- MnFe4Si3 (Im-3m, #229): r2SCAN+DMFT at 600 K with a fixed double counting, paramagnetic, from the conductivity under 0.5 eV plasma energy of the conductivity under 0.5 eV by DMFT 2.26 eV
- FeCo2B (Pnma, #62): r2SCAN+DMFT at 600 K with a fixed double counting, paramagnetic, from the conductivity under 0.5 eV plasma energy of the conductivity under 0.5 eV by DMFT 4.78 eV
- Sm2Mn2Fe15 (R-3m): r2SCAN+DMFT at 600 K with a fixed double counting, paramagnetic, from the conductivity under 0.5 eV plasma energy of the conductivity under 0.5 eV by DMFT 4.60 eV
- HoVO3 (Pnma): r2SCAN+DMFT at 600 K with no U on the anions, paramagnetic, from the conductivity under 0.5 eV (remark: as a metal, which may be false) plasma energy of the conductivity under 0.5 eV by DMFT 0.47 eV
- HfTiCN (R3m): r2SCAN+DMFT at 600 K with no U on the anions, paramagnetic, from the conductivity under 0.5 eV plasma energy of the conductivity under 0.5 eV by DMFT 6.00 eV
- YMn4Ga4Al4 (I4/mmm, #139), double counting: fixed, kelvin: 600, wavelength: 633: r2SCAN+DMFT at 600 K with a fixed double counting, paramagnetic, from the conductivity under 0.5 eV plasma energy of the conductivity under 0.5 eV by DMFT 3.78 eV
- inverse Heusler Fe2CoGa, double counting: fixed, bands: r2scan, kelvin: 600, wavelength: 5000: r2SCAN+DMFT at 600 K with a fixed double counting, paramagnetic, from the conductivity under 0.5 eV plasma energy of the conductivity under 0.5 eV by DMFT 3.45 eV
- Ti8N5 (P-4m2, #115): r2SCAN+DMFT at 600 K with no U on the anions, paramagnetic, from the conductivity under 0.5 eV plasma energy of the conductivity under 0.5 eV by DMFT 3.95 eV